{"compound": "YZn2Ga", "space_group": "Cmcm", "method": "r2SCAN meta-GGA", "mean atomic volume [A^3/atom]": 18.9}